Simulation summary

## Nd(HCO2)3 (R3m)
r2SCAN+rVV10 results
formation energy: -1.58 eV per atom

## CaCu2Ge2 (I4/mmm)
r2SCAN meta-GGA results
volume: 17.2 Å³ per atom

## Ti3Cu4Al2 (P-3m1), (10-10) surface plane
r2SCAN meta-GGA results
work function: 4.00 eV

## NaInBr4 (P212121)
r2SCAN meta-GGA results
formation energy: -1.26 eV per atom

## Zn4V2O9 (P2_1), sodium at the zinc position
the study of a defect in DD-RSH-CAM (with r2SCAN's lattice and size correction) results
defect's donor level by DD-RSH-CAM, below the conduction-band bottom: 4.92 eV
defect's acceptor level by DD-RSH-CAM, above the valence-band top: 2.08 eV
defect's deepest level by DD-RSH-CAM, from the nearer band edge: 2.08 eV

## AgMg2InS4 (Pmn2_1), (100) surface plane
r2SCAN meta-GGA results
surface energy: 0.55 J/m²

## MnBe16Sn7Ge8As32 (P-4)
r2SCAN meta-GGA results
magnetic moment: 0.00 μB per atom

## Tb3WO6(BO3) (P6_3)
r2SCAN meta-GGA results
formation energy: -3.35 eV per atom

## YSI (Pmmn)
optB86b-vdW results
volume: 33.5 Å³ per atom

## Mg4TeO7 (F-43m)
HSE06 hybrid DFT results
computed least direct gap: 2.63 eV
computed band gap with spin-orbit coupling: 2.63 eV
density: 3.56 g/cm³
energy above competing phases: 227 meV/atom

## VFe3Si2 (C2/m)
r2SCAN meta-GGA results
largest atomic moment: 0.96 μB
magnetisation: 0.00 T
size of the spin polarisation at Fermi level: 0.00 %

## TaIr3Al2 (P-3m1)
r2SCAN meta-GGA results
formation energy: -0.76 eV per atom

## Fe3Pd8 (Cmmm)
r2SCAN meta-GGA results
volume: 14.3 Å³ per atom

## SiO2 (Ibam), aluminum at the silicon position
the study of a defect in DD-RSH-CAM (with r2SCAN's lattice and size correction) results
defect's donor level by DD-RSH-CAM, below the conduction-band bottom: 8.69 eV
defect's acceptor level by DD-RSH-CAM, above the valence-band top: 3.66 eV
defect's deepest level by DD-RSH-CAM, from the nearer band edge: 3.66 eV

## Sm2Ta3O8S2 (Pbam), (021) surface plane
r2SCAN meta-GGA results
remark: 4f levels left out
ionization energy: 4.39 eV

## InTeS (P2_1/c)
r2SCAN+rVV10 results
bulk modulus: 37 GPa

## KAlTe2 (I4/mcm)
r2SCAN+rVV10 results
volume: 31.7 Å³ per atom

## Ag2MgSiSe2S2 (C2)
r2SCAN meta-GGA results
formation energy: -0.68 eV per atom

## Li2CaGeO4 (I-42m)
r2SCAN meta-GGA results
shear modulus: 51 GPa
Young's modulus: 130 GPa

## Zn2SiS4 (I-42m)
DD-RSH-CAM with spin-orbit coupling results
computed band gap: 4.84 eV

## Cu2ZnSiSe2S2 (C2), nickel at the copper position
the study of a defect (r2SCAN, along one configuration coordinate) results
defect's Huang-Rhys factor: 5.9
room-temperature width of the acceptor's emission band: 0.24 eV

## Ba2YInSe5 (Cmc2_1), (010) surface plane
r2SCAN+rVV10 results
ionization energy: 5.42 eV

## BaCaGe (Pnma), (101) surface plane
the study of adsorption in HSE06 (starting from r2SCAN+rVV10's structures) results
adsorption energy of S by HSE06: -2.29 eV

## elpasolite Cs2NaYBr6 (Fm-3m)
HSE06 hybrid DFT results
computed least direct gap: 5.45 eV
computed band gap with spin-orbit coupling: 5.33 eV